First-principles data

* Ta-Ni compound TaNi5 (F-43m), [111] axis strained uniaxially by +1.2%: PET-MAD-S 1.6 (machine-learned potential) lowest q = 0 optical phonon frequency ν_opt (minus sign if imaginary) 99.04 cm-1
* strontium manganese cobalt phosphide SrMnCoP2 (I-4m2), lattice parameters set to SrMnIrP2 values: HSE lowest q = 0 optical phonon frequency ν_opt (minus sign if imaginary) 97.62 cm-1